Relaxed structures from a DFT study of interstitial H near the interface of orthorhombic HfO2(100) on amorphous Al2O3

They can include metastable forms and reference structures, such as a clean host or a free molecule. Learned potentials proposed many of the starting structures, and made any amorphous part.

A periodic cell (Al54HHf50O181, charge +1), relaxed in HSE06:
286
Lattice="11.2608 0 0 0.0512 11.2991 0 0 0 24.4026" pbc="T T T"
O 7.093 3.954 0.036
O 6.188 1.59 0.089
O 3.612 8.155 0.105
O 7.472 8.694 0.121
O 4.497 10.737 0.09
O 1.389 3.407 0.167
O 4.682 4.478 0.233
O 8.59 6.107 0.16
O 10.046 10.06 0.367
O 8.964 2.19 0.496
O 11.091 6.472 0.528
O 1.822 10.962 0.527
Hf 6.407 11.056 0.93
Hf 4.133 6.369 1.047
Hf 1.903 1.661 1.121
Hf 8.831 4.244 1.131
Hf 11.058 8.343 1.212
Hf 1.065 5.07 1.409
Hf 9.844 0.626 1.541
Hf 5.522 3.026 1.451
Hf 7.523 7.2 1.495
Hf 3.246 9.696 1.453
O 3.766 1.801 1.823
O 8.15 10.906 1.972
O 10.599 4.039 2.08
O 1.54 8.558 2.071
O 5.905 6.165 2.226
O 9.428 7.905 2.405
O 0.433 1.146 2.483
O 7.295 3.404 2.542
O 2.8 5.629 2.513
O 5.09 10.175 2.453
O 6.05 1.202 2.677
O 3.857 7.964 2.715
O 1.63 3.383 2.763
O 8.338 5.65 2.78
O 10.558 10.224 2.829
O 0.402 6.355 3.128
O 7.095 8.511 3.116
O 2.661 10.877 3.135
O 9.379 1.755 3.218
O 4.881 3.927 3.221
Hf 4.34 0.627 3.695
Hf 8.788 9.616 3.678
Hf 11.113 2.879 3.755
Hf 6.578 5.102 3.835
Hf 2.118 7.392 3.765
Hf 7.534 1.822 4.054
Hf 3.064 4.064 4.094
Hf 9.852 6.33 4.064
Hf 5.317 8.605 4.072
Hf 0.817 10.842 4.085
O 3.177 2.002 4.627
O 7.703 11.053 4.629
O 9.968 4.303 4.666
O 5.438 6.568 4.702
O 0.957 8.807 4.656
O 0.159 1.278 5.111
O 2.413 5.807 5.117
O 9.187 8.07 5.074
O 4.683 10.349 5.101
O 6.913 3.519 5.159
O 5.781 1.283 5.337
O 1.305 3.532 5.379
O 8.065 5.796 5.37
O 3.547 8.08 5.358
O 10.331 10.321 5.399
O 8.801 2.014 5.82
O 4.315 4.276 5.841
O 11.071 6.54 5.823
O 6.589 8.811 5.813
O 2.08 11.039 5.837
Hf 1.945 1.774 6.368
Hf 8.709 4.051 6.382
Hf 4.207 6.327 6.378
Hf 10.963 8.585 6.37
Hf 6.482 10.843 6.352
Hf 9.943 0.598 6.691
Hf 5.464 2.848 6.708
Hf 0.958 5.112 6.706
Hf 7.732 7.377 6.699
Hf 3.245 9.642 6.718
O 3.759 1.69 7.297
O 10.531 3.953 7.296
O 6.048 6.221 7.256
O 1.524 8.528 7.298
O 8.279 10.768 7.306
O 0.465 1.101 7.713
O 7.231 3.382 7.721
O 2.727 5.634 7.702
O 9.5 7.907 7.75
O 5.038 10.149 7.776
O 6.11 1.118 7.991
O 1.615 3.358 8.016
O 8.408 5.629 7.995
O 3.89 7.9 7.975
O 10.617 10.143 7.994
O 9.379 1.733 8.462
O 4.894 3.953 8.475
O 0.388 6.236 8.465
O 7.161 8.463 8.46
O 2.695 10.738 8.498
Hf 4.363 0.558 9.015
Hf 11.082 2.818 8.995
Hf 6.591 5.116 8.978
Hf 2.118 7.337 8.98
Hf 8.831 9.653 9.033
Hf 7.564 1.783 9.338
Hf 3.092 3.979 9.335
Hf 9.846 6.334 9.344
Hf 0.83 10.743 9.278
Hf 5.361 8.536 9.362
O 5.371 6.494 9.83
O 3.184 1.944 9.926
O 0.94 8.743 9.917
O 10.024 4.292 9.976
O 7.681 11.083 9.954
O 2.444 5.699 10.232
O 0.191 1.169 10.278
O 7.003 3.527 10.273
O 9.258 8.068 10.397
O 4.733 10.286 10.48
O 8.04 5.809 10.602
O 3.524 8.015 10.632
O 10.271 10.361 10.601
O 5.708 1.323 10.685
O 1.292 3.449 10.684
O 6.736 8.84 11.014
O 8.849 1.981 11.117
O 4.351 4.215 11.207
O 11.066 6.568 11.187
O 2.102 10.873 11.177
Hf 1.863 1.546 11.485
Hf 8.584 3.994 11.533
Hf 4.107 6.249 11.598
Hf 11.021 8.689 11.63
Hf 6.483 10.819 11.675
Hf 0.83 5.025 11.867
Hf 7.825 7.419 11.914
Hf 9.98 0.573 12.138
Hf 3.384 9.499 12.084
Hf 5.289 2.71 12.204
O 5.93 6.729 12.354
O 3.375 1.956 12.743
O 10.356 4.177 12.671
O 2.37 5.902 12.703
O 8.393 10.615 12.672
O 1.5 8.492 12.766
O 0.371 1.649 12.884
O 7.073 3.414 12.922
O 9.652 8.039 13.12
O 5.205 9.766 13.146
O 11.077 10.308 13.076
O 6.095 0.927 13.177
O 8.401 5.663 13.229
H 9.351 5.435 13.324
O 3.823 7.67 13.381
O 1.339 3.877 13.84
O 7.374 8.179 13.827
O 9.366 1.989 13.855
Al 10.911 2.97 13.918
Al 5.609 7.754 13.872
O 2.868 10.398 13.869
Al 2.109 7.134 14.018
O 4.39 3.767 14.111
Al 8.633 9.47 14.059
Al 2.852 2.895 14.155
Al 1.199 9.89 14.174
Al 7.877 2.764 14.339
O 0.303 6.343 14.444
Al 6.374 0.35 14.811
O 5.892 6.049 14.787
Al 10.193 7.397 14.773
Al 7.63 5.78 14.902
Al 4.203 9.924 14.986
Al 4.44 5.133 15.183
O 7.736 10.512 15.231
O 2.738 5.789 15.315
O 1.566 8.396 15.263
O 8.07 4.146 15.444
Al 0.969 4.939 15.386
O 10.005 9.077 15.375
O 6.966 1.835 15.465
O 5.25 8.495 15.461
O 2.259 2.186 15.55
O 10.765 3.844 15.564
O 0.78 10.973 15.598
O 4.985 0.01 15.769
O 8.936 6.625 15.758
Al 1.618 0.951 16.5
O 3.223 9.919 16.497
Al 10.981 9.982 16.572
Al 9.363 3.95 16.682
O 4.416 4.871 16.934
Al 2.203 8.622 16.925
Al 8.167 10.271 16.929
Al 6.086 8.123 16.98
Al 7.296 1.995 17.163
O 1.155 5.231 17.204
O 9.039 2.308 17.304
O 7.816 8.603 17.313
O 6.649 6.418 17.357
O 9.757 10.864 17.421
Al 2.907 5.652 17.475
Al 4.317 10.986 17.462
O 7.237 0.302 17.708
Al 8.543 6.882 17.69
O 3.099 7.372 17.734
O 2.777 0.683 17.82
O 0.428 1.371 17.757
O 0.723 9.173 17.784
O 6.411 3.213 17.895
Al 5.906 4.846 17.894
O 5.324 9.408 17.89
O 9 5.076 17.986
O 10.298 7.171 18.246
Al 10.029 1.16 18.286
Al 0.215 5.865 18.579
O 5.023 0.286 19.002
Al 1.629 1.115 19.15
O 3.102 5.357 19.285
Al 0.051 8.348 19.286
Al 6.865 0.134 19.426
O 1.226 7.016 19.454
Al 4.991 9.243 19.583
O 1.674 2.87 19.716
O 5.826 4.953 19.652
O 7.956 6.806 19.693
Al 3.059 7.253 19.739
O 10.166 2.171 19.788
O 10.828 4.773 19.792
O 4.988 7.495 19.829
O 3.214 9.202 19.818
O 8.793 0.234 19.903
Al 9.017 5.147 19.955
O 0.525 11.166 19.954
O 9.786 8.9 20.124
Al 3.048 3.895 20.225
O 6.793 1.637 20.347
O 4.436 2.842 20.3
O 8.075 3.726 20.304
Al 6.282 6.465 20.33
O 6.431 10.004 20.331
Al 4.416 1.094 20.431
Al 0.103 3.239 20.415
Al 6.243 3.388 20.447
O 2.736 0.58 20.495
Al 8.572 2.017 20.62
Al 10.22 10.576 20.645
Al 2.051 10.232 20.73
O 0.818 8.938 20.959
Al 8.873 7.698 21.134
O 9.272 6 21.563
O 3.027 7.172 21.779
O 4.984 0.317 21.945
O 2.518 4.301 21.918
O 7.711 8.705 22.032
O 0.229 2.775 22.115
O 6.388 6.256 22.062
Al 6.308 10.279 22.083
O 6.188 3.522 22.261
O 8.704 2.075 22.389
O 0.467 6.347 22.431
Al 0.278 8.101 22.393
O 2.767 10.09 22.405
O 10.248 10.568 22.392
O 5.274 8.884 22.523
Al 2.128 5.904 22.628
Al 3.577 8.544 22.784
Al 1.801 2.994 22.906
O 9.83 7.989 22.887
Al 3.64 0.158 23.102
Al 6.557 7.774 23.099
Al 10.021 6.006 23.287
O 2.738 1.619 23.402
Al 7.244 2.493 23.356
Al 10.154 2.483 23.406
Al 6.028 4.977 23.386
Al 8.812 9.574 23.387
O 7.406 10.858 23.373
O 10.007 4.232 23.773
O 0.819 8.925 23.817
Al 0.265 10.665 23.789
O 11.123 1.116 24.215
O 5.894 6.673 24.316
O 2.424 5.828 24.353

A periodic cell (Al54HHf50O181, net moment 1 μB), relaxed in HSE06:
286
Lattice="11.2608 0 0 0.0512 11.2991 0 0 0 24.4026" pbc="T T T"
O 6.183 1.599 0.096
O 7.09 3.962 0.051
O 3.612 8.16 0.113
O 7.48 8.688 0.122
O 4.493 10.743 0.096
O 1.386 3.412 0.173
O 4.679 4.485 0.24
O 8.591 6.109 0.171
O 10.046 10.063 0.373
O 8.953 2.194 0.499
O 11.09 6.477 0.533
O 1.818 10.969 0.532
Hf 6.4 11.07 0.948
Hf 1.899 1.668 1.132
Hf 8.829 4.25 1.146
Hf 4.133 6.377 1.06
Hf 11.057 8.346 1.223
Hf 1.064 5.076 1.422
Hf 5.519 3.034 1.465
Hf 7.524 7.205 1.509
Hf 3.245 9.702 1.464
Hf 9.839 0.63 1.554
O 3.765 1.812 1.823
O 8.148 10.909 1.972
O 10.596 4.043 2.09
O 1.541 8.56 2.075
O 5.905 6.168 2.237
O 9.427 7.91 2.41
O 0.43 1.152 2.492
O 2.801 5.632 2.519
O 5.088 10.182 2.458
O 7.295 3.41 2.559
O 6.047 1.209 2.681
O 3.858 7.969 2.723
O 1.625 3.389 2.769
O 8.337 5.654 2.789
O 10.554 10.231 2.835
O 0.4 6.36 3.13
O 7.094 8.517 3.122
O 2.658 10.885 3.136
O 9.374 1.76 3.226
O 4.881 3.933 3.23
Hf 4.341 0.631 3.71
Hf 8.79 9.62 3.697
Hf 11.11 2.883 3.772
Hf 2.119 7.396 3.78
Hf 6.579 5.105 3.853
Hf 7.53 1.83 4.076
Hf 3.062 4.068 4.107
Hf 9.853 6.331 4.08
Hf 5.32 8.606 4.091
Hf 0.814 10.847 4.1
O 3.167 2.006 4.624
O 7.699 11.061 4.628
O 9.961 4.303 4.682
O 5.442 6.569 4.718
O 0.954 8.812 4.655
O 0.152 1.284 5.121
O 2.409 5.81 5.12
O 9.186 8.071 5.077
O 4.682 10.352 5.103
O 6.907 3.528 5.188
O 5.773 1.29 5.333
O 1.299 3.536 5.384
O 8.064 5.799 5.38
O 3.551 8.079 5.365
O 10.331 10.321 5.402
O 8.786 2.018 5.836
O 4.306 4.275 5.845
O 11.072 6.543 5.819
O 6.588 8.811 5.819
O 2.081 11.044 5.834
Hf 1.942 1.777 6.382
Hf 8.7 4.059 6.411
Hf 4.211 6.324 6.401
Hf 10.958 8.589 6.384
Hf 6.481 10.854 6.37
Hf 9.934 0.599 6.716
Hf 5.45 2.845 6.734
Hf 0.955 5.116 6.721
Hf 7.724 7.376 6.724
Hf 3.244 9.646 6.729
O 3.758 1.676 7.286
O 10.52 3.958 7.316
O 6.05 6.21 7.285
O 1.526 8.537 7.288
O 8.283 10.745 7.289
O 0.476 1.093 7.721
O 2.719 5.64 7.699
O 9.495 7.912 7.749
O 7.216 3.392 7.772
O 5.042 10.146 7.772
O 6.118 1.126 7.978
O 1.602 3.36 8.022
O 8.422 5.625 8.002
O 3.89 7.899 7.979
O 10.618 10.146 8.001
O 0.382 6.278 8.44
O 9.387 1.706 8.466
O 4.869 3.951 8.473
O 7.156 8.459 8.47
O 2.695 10.724 8.499
Hf 4.382 0.54 9.019
Hf 11.073 2.812 9.006
Hf 6.6 5.082 9.019
Hf 2.112 7.348 8.983
Hf 8.823 9.666 9.046
Hf 0.831 10.754 9.29
Hf 7.553 1.852 9.393
Hf 3.079 3.977 9.364
Hf 9.859 6.351 9.357
Hf 5.361 8.506 9.382
O 5.356 6.473 9.846
O 3.185 1.921 9.901
O 0.932 8.751 9.914
O 7.683 11.079 9.944
O 10.243 4.379 10.066
O 2.401 5.712 10.217
O 0.184 1.175 10.297
O 9.235 8.072 10.403
O 6.684 3.507 10.475
O 4.725 10.255 10.479
O 8.041 5.78 10.571
O 3.506 8.008 10.639
O 10.274 10.363 10.609
O 5.691 1.257 10.663
O 1.341 3.424 10.704
O 6.724 8.82 11.025
O 8.798 1.917 11.148
O 4.233 4.222 11.229
O 11.057 6.619 11.201
O 2.1 10.865 11.178
Hf 8.568 3.923 11.422
Hf 1.897 1.547 11.496
Hf 4.06 6.238 11.616
Hf 11.016 8.698 11.637
Hf 6.495 10.809 11.665
Hf 0.76 5.006 11.828
Hf 7.816 7.387 11.924
Hf 5.374 2.756 12.119
Hf 3.38 9.498 12.084
Hf 10.002 0.569 12.158
O 5.907 6.713 12.362
O 3.41 1.969 12.719
O 10.31 4.178 12.7
O 2.29 5.927 12.682
O 8.398 10.615 12.669
O 1.495 8.514 12.774
O 0.39 1.661 12.884
O 7.111 3.434 12.951
O 6.123 0.94 13.149
O 9.643 8.066 13.125
O 11.073 10.316 13.1
O 5.194 9.769 13.159
H 9.312 5.323 13.273
O 8.408 5.731 13.262
O 3.809 7.653 13.392
O 1.333 3.884 13.845
O 7.358 8.195 13.815
O 9.398 1.954 13.891
Al 10.918 2.972 13.924
Al 5.601 7.75 13.874
O 2.869 10.411 13.87
Al 2.08 7.137 14.014
Al 8.626 9.475 14.049
Al 2.874 2.911 14.122
O 4.389 3.813 14.093
Al 1.205 9.895 14.177
Al 7.912 2.764 14.336
O 0.285 6.361 14.482
Al 6.38 0.368 14.785
O 5.899 6.065 14.818
Al 10.151 7.386 14.768
Al 7.634 5.768 14.896
Al 4.213 9.935 14.974
Al 4.438 5.149 15.185
O 7.736 10.52 15.227
O 2.73 5.8 15.326
O 1.573 8.409 15.268
Al 0.965 4.946 15.384
O 9.99 9.071 15.39
O 6.982 1.839 15.46
O 2.294 2.173 15.519
O 8.086 4.144 15.453
O 5.247 8.5 15.465
O 10.774 3.842 15.583
O 0.783 10.975 15.607
O 5 0.018 15.763
O 8.91 6.632 15.789
Al 1.635 0.961 16.485
O 3.232 9.931 16.494
Al 10.982 9.974 16.57
Al 9.369 3.96 16.689
O 4.413 4.88 16.94
Al 2.21 8.634 16.921
Al 8.175 10.279 16.92
Al 6.087 8.131 16.979
Al 7.298 2.002 17.157
O 1.153 5.232 17.214
O 9.043 2.318 17.311
O 7.814 8.617 17.324
O 6.637 6.434 17.395
O 9.766 10.871 17.426
Al 2.901 5.662 17.468
Al 4.33 10.996 17.453
O 7.249 0.31 17.714
O 0.445 1.39 17.748
Al 8.537 6.888 17.693
O 3.092 7.381 17.744
O 2.788 0.695 17.816
O 0.727 9.173 17.789
O 6.413 3.22 17.893
Al 5.902 4.852 17.901
O 5.323 9.413 17.895
O 8.998 5.08 18
Al 10.047 1.175 18.266
O 10.294 7.173 18.261
Al 0.214 5.866 18.586
O 5.029 0.299 18.998
Al 1.638 1.119 19.143
O 3.102 5.361 19.288
Al 0.051 8.351 19.289
Al 6.869 0.136 19.43
O 1.222 7.017 19.468
Al 4.988 9.243 19.584
O 1.675 2.871 19.724
O 5.827 4.952 19.663
O 7.956 6.811 19.708
Al 3.055 7.255 19.739
O 10.166 2.159 19.787
O 10.828 4.769 19.799
O 4.983 7.498 19.842
O 3.212 9.204 19.824
O 8.778 0.226 19.936
Al 9.017 5.149 19.96
O 0.528 11.172 19.952
O 9.789 8.903 20.133
Al 3.047 3.901 20.231
O 4.435 2.847 20.313
O 8.08 3.724 20.313
Al 6.281 6.468 20.335
O 6.42 10.009 20.338
Al 4.423 1.098 20.432
O 6.787 1.641 20.353
Al 0.101 3.232 20.417
O 2.742 0.581 20.49
Al 6.246 3.391 20.46
Al 8.57 2.01 20.625
Al 10.22 10.581 20.65
Al 2.052 10.238 20.733
O 0.819 8.945 20.966
Al 8.874 7.7 21.141
O 9.274 6.001 21.572
O 3.026 7.178 21.79
O 2.515 4.307 21.925
O 4.982 0.322 21.951
O 7.71 8.71 22.035
O 0.226 2.777 22.12
O 6.386 6.259 22.07
Al 6.307 10.283 22.091
O 6.195 3.527 22.274
O 8.705 2.078 22.394
O 0.467 6.354 22.438
Al 0.278 8.108 22.399
O 2.768 10.096 22.409
O 10.255 10.573 22.398
O 5.274 8.888 22.535
Al 2.128 5.91 22.639
Al 3.577 8.55 22.793
Al 1.797 3 22.913
O 9.829 7.994 22.891
Al 3.639 0.164 23.109
Al 6.558 7.777 23.107
Al 10.021 6.009 23.297
O 2.734 1.624 23.404
Al 7.253 2.498 23.375
Al 10.151 2.487 23.414
Al 6.027 4.982 23.398
Al 8.81 9.577 23.396
O 7.404 10.86 23.382
O 10.005 4.235 23.782
O 0.818 8.929 23.824
Al 0.264 10.67 23.799
O 11.117 1.122 24.225
O 5.893 6.678 24.324
O 2.422 5.833 24.363

A periodic cell (Al54HHf50O181, charge -1), relaxed in HSE06:
286
Lattice="11.2608 0 0 0.0512 11.2991 0 0 0 24.4026" pbc="T T T"
O 6.158 1.59 0.066
O 1.343 3.393 0.145
O 8.562 6.095 0.149
O 3.584 8.146 0.107
O 7.461 8.684 0.128
O 4.46 10.745 0.089
O 4.667 4.478 0.228
O 10.034 10.04 0.363
O 11.068 6.451 0.528
O 1.798 10.943 0.519
O 9.007 2.193 0.554
Hf 6.391 11.058 0.912
Hf 4.116 6.365 1.046
Hf 1.886 1.654 1.097
Hf 8.811 4.229 1.119
Hf 11.049 8.317 1.2
Hf 5.512 3.025 1.442
Hf 1.049 5.061 1.407
Hf 9.842 0.609 1.539
Hf 7.506 7.185 1.493
Hf 3.235 9.692 1.451
O 3.749 1.806 1.8
O 8.134 10.904 1.96
O 10.579 4.05 2.083
O 1.529 8.549 2.063
O 5.889 6.146 2.226
O 9.418 7.898 2.4
O 5.083 10.173 2.445
O 0.429 1.144 2.473
O 7.285 3.402 2.532
O 2.792 5.624 2.513
O 6.038 1.207 2.667
O 3.85 7.962 2.711
O 1.619 3.385 2.753
O 8.326 5.645 2.775
O 10.547 10.222 2.836
O 0.397 6.357 3.121
O 7.086 8.503 3.11
O 2.655 10.876 3.127
O 9.377 1.741 3.23
O 4.875 3.917 3.217
Hf 4.334 0.629 3.692
Hf 8.775 9.614 3.672
Hf 11.103 2.879 3.751
Hf 6.57 5.1 3.839
Hf 2.112 7.393 3.764
Hf 7.531 1.822 4.055
Hf 3.059 4.063 4.094
Hf 9.844 6.331 4.057
Hf 5.311 8.612 4.073
Hf 0.809 10.847 4.089
O 3.168 2.001 4.611
O 0.954 8.812 4.647
O 7.697 11.056 4.617
O 9.965 4.304 4.662
O 5.435 6.574 4.693
O 0.158 1.287 5.107
O 2.413 5.811 5.111
O 9.186 8.077 5.065
O 4.679 10.359 5.093
O 6.916 3.523 5.165
O 5.782 1.29 5.335
O 3.547 8.087 5.35
O 1.307 3.535 5.373
O 8.063 5.803 5.353
O 10.337 10.329 5.404
O 8.791 2.016 5.824
O 4.32 4.276 5.833
O 11.071 6.545 5.809
O 6.588 8.82 5.8
O 2.08 11.046 5.827
Hf 1.945 1.78 6.374
Hf 8.711 4.064 6.388
Hf 4.213 6.335 6.381
Hf 10.964 8.594 6.373
Hf 6.488 10.855 6.36
Hf 9.94 0.608 6.705
Hf 5.476 2.854 6.726
Hf 0.962 5.119 6.707
Hf 7.737 7.386 6.696
Hf 3.251 9.653 6.721
O 6.056 6.224 7.244
O 3.77 1.694 7.276
O 10.537 3.955 7.284
O 1.528 8.541 7.284
O 8.286 10.763 7.292
O 0.468 1.11 7.706
O 2.736 5.641 7.689
O 9.505 7.92 7.74
O 7.248 3.399 7.751
O 5.048 10.162 7.763
O 6.131 1.137 7.999
O 1.616 3.37 8.015
O 8.425 5.642 7.955
O 3.896 7.914 7.96
O 10.618 10.155 7.997
O 0.398 6.253 8.442
O 7.167 8.471 8.44
O 9.381 1.743 8.468
O 4.903 3.954 8.473
O 2.702 10.749 8.483
Hf 4.385 0.565 9.016
Hf 11.077 2.838 9.013
Hf 6.613 5.127 8.987
Hf 2.128 7.35 8.976
Hf 8.832 9.668 9.05
Hf 3.101 3.987 9.342
Hf 9.856 6.355 9.334
Hf 0.837 10.758 9.283
Hf 7.582 1.831 9.408
Hf 5.379 8.539 9.377
O 5.357 6.496 9.802
O 3.195 1.947 9.897
O 0.946 8.751 9.907
O 7.702 11.111 9.95
O 10.03 4.328 9.961
O 2.448 5.715 10.212
O 0.212 1.191 10.265
O 6.975 3.571 10.352
O 9.275 8.086 10.394
O 8.037 5.855 10.506
O 4.736 10.299 10.46
O 3.521 8.033 10.612
O 10.289 10.376 10.595
O 5.728 1.326 10.684
O 1.317 3.458 10.677
O 6.748 8.857 10.98
O 8.858 2.018 11.132
O 4.345 4.23 11.204
O 11.069 6.572 11.174
O 2.104 10.882 11.159
Hf 1.892 1.556 11.486
Hf 8.611 4.141 11.624
Hf 4.096 6.266 11.591
Hf 11.028 8.7 11.636
Hf 6.491 10.816 11.683
Hf 0.822 5.019 11.875
Hf 7.858 7.393 11.934
Hf 9.971 0.6 12.141
Hf 3.379 9.505 12.082
Hf 5.366 2.751 12.189
O 5.9 6.795 12.308
O 10.423 4.069 12.61
O 3.438 1.966 12.695
O 2.365 5.927 12.684
O 8.405 10.619 12.654
O 1.5 8.5 12.765
O 0.417 1.596 12.882
O 7.137 3.388 12.957
O 8.33 5.695 13.054
O 9.67 8.046 13.121
O 5.182 9.817 13.11
O 11.061 10.301 13.089
O 6.133 0.943 13.186
O 3.825 7.701 13.362
O 1.42 3.85 13.814
O 7.365 8.25 13.788
O 9.401 1.909 13.853
Al 10.957 2.92 13.89
Al 5.618 7.759 13.858
O 2.851 10.422 13.86
Al 2.149 7.103 14.05
Al 2.934 2.892 14.125
O 4.48 3.755 14.095
Al 8.665 9.483 14.053
Al 1.193 9.873 14.173
Al 7.951 2.74 14.369
O 0.347 6.311 14.504
Al 7.695 5.746 14.698
O 5.952 6.08 14.746
Al 10.179 7.327 14.749
Al 6.392 0.39 14.826
Al 4.186 9.959 14.972
Al 4.545 5.122 15.192
O 7.782 10.566 15.225
O 2.861 5.789 15.271
O 1.607 8.39 15.26
O 8.117 4.167 15.399
Al 1.006 4.858 15.406
O 5.243 8.55 15.42
O 10.02 9.04 15.38
O 6.982 1.867 15.51
O 2.384 2.098 15.492
O 10.823 3.715 15.485
O 0.784 10.952 15.617
O 8.871 6.627 15.715
O 4.999 0.019 15.773
Al 1.67 0.934 16.471
O 3.21 9.932 16.496
Al 10.987 9.944 16.576
Al 9.407 4.121 16.68
O 4.615 4.864 16.938
Al 6.074 8.219 16.936
Al 2.218 8.597 16.93
Al 8.203 10.336 16.925
H 10.497 5.172 17.118
Al 7.316 2.039 17.212
O 1.398 5.096 17.186
O 9.055 2.425 17.265
O 7.815 8.69 17.295
O 6.547 6.596 17.389
O 9.804 10.924 17.418
Al 3.083 5.603 17.493
Al 4.315 11 17.463
O 0.496 1.442 17.715
Al 8.412 6.92 17.674
O 3.115 7.349 17.741
O 7.302 0.341 17.761
O 2.78 0.676 17.833
O 0.689 9.079 17.776
Al 6.229 4.874 17.89
O 5.288 9.434 17.892
O 8.364 5.055 18.012
Al 10.095 1.283 18.116
O 6.364 3.121 18.075
O 10.164 7.082 18.278
Al 0.156 5.727 18.384
O 5.025 0.308 18.984
Al 1.632 1.11 19.157
O 3.159 5.343 19.319
Al 11.252 8.218 19.267
O 1.153 6.879 19.375
Al 6.84 0.091 19.46
O 10.66 4.673 19.632
O 5.891 4.977 19.635
Al 4.914 9.209 19.568
O 1.609 2.86 19.747
O 7.858 6.893 19.741
Al 2.988 7.207 19.711
O 10.108 2.015 19.757
O 3.14 9.186 19.765
Al 8.878 5.131 19.905
O 4.891 7.492 19.886
O 0.522 11.136 19.945
O 8.638 0.11 20.121
O 9.776 8.868 20.123
Al 3.005 3.881 20.23
O 4.389 2.835 20.281
Al 6.217 3.359 20.323
O 8.076 3.634 20.335
Al 6.211 6.493 20.344
O 6.328 9.963 20.337
Al 4.425 1.091 20.43
O 6.71 1.589 20.411
Al 11.247 3.197 20.359
O 2.736 0.557 20.494
Al 10.187 10.552 20.625
Al 8.512 1.911 20.654
Al 2.004 10.202 20.701
O 0.814 8.851 20.919
Al 8.82 7.689 21.113
O 9.228 5.978 21.524
O 2.969 7.154 21.792
O 2.467 4.278 21.925
O 4.954 0.307 21.962
O 7.686 8.719 22.043
O 0.139 2.764 22.079
O 6.343 6.273 22.078
Al 6.28 10.261 22.082
O 6.113 3.55 22.2
O 8.639 2.038 22.43
O 0.422 6.314 22.427
Al 0.242 8.076 22.371
O 2.725 10.065 22.387
O 10.27 10.518 22.381
Al 2.086 5.879 22.633
O 5.24 8.88 22.56
Al 3.538 8.522 22.78
Al 1.717 2.965 22.871
O 9.796 7.957 22.884
Al 3.593 0.138 23.083
Al 6.532 7.779 23.113
Al 9.974 5.984 23.25
Al 7.121 2.502 23.259
O 2.674 1.598 23.377
Al 10.099 2.464 23.413
Al 5.998 4.978 23.362
Al 8.796 9.557 23.38
O 7.377 10.843 23.383
O 9.967 4.221 23.757
O 0.797 8.889 23.802
Al 0.254 10.637 23.775
O 11.104 1.091 24.191
O 5.878 6.676 24.333
O 7.074 3.93 24.395
O 2.402 5.816 24.357
